DFT results

Within DD-RSH-CAM, H on Te's site in rhombohedral Bi2Te3 (R-3m) (on the 6c site with 3 Bi + 2 Te neighbours at a mean 3.36 Å) is found to have a nearest-neighbour H–Bi distance, charge state +1 of 1.90 angstrom, a displacement of H from the lattice site in charge state +1 of 1.15 angstrom, a nearest-neighbour H–Bi distance, charge state -3 of 1.82 angstrom and a displacement of H from the lattice site in charge state -3 of 1.50 angstrom.